Computed values

- the second intermediate in the aqueous oxidation of the Si-As bond of SiH2(OH)-AsH2 (a cluster model of arsenic-doped silicon) by H2O2 with F⁻, 3 further explicit waters, etchant at 1 mol/L, its parts already together, multistep oxidation; at this point: with the bond broken and a new group on the center: ωB97M-V/SMD//B3LYP-D4 WBI(Si–As_leaving) 0.07, intrinsic atomic orbital partial charge on the central silicon atom 1.42 e, IAO-derived partial atomic charge on the As being displaced -0.66 e, Wiberg bond order (WBO) of the new silicon–fluorine bond 0.59